First-principles data

- monoclinic C$_{14}$H$_8$Te$_2$ (space group P2$_1$/c, #14): HSE06+D3(BJ) electron band mass 1.63 mₑ
- ScAgV2O7 (space group C2), -0.8% uniaxial strain along [100]: HSE06 hybrid DFT maximum distance from Ag to its first-shell neighbors 2.397 Å, mean lateral strain ε$_{lat}$ 0.318 %